Calculated properties

Crystal  Symmetry  System  experimental value  Functional  Calculated smallest direct gap [eV]
Rb5CsC2O6F2  Pm  -  -  GGA-PBEsol  3.448
theta-aluminum(III) oxide  -  under uniaxial strain of -0.5% in the [010] direction  unstrained Al2O3 (sapphire, R-3c): band gap = 9.25 eV  GGA-PBEsol  4.864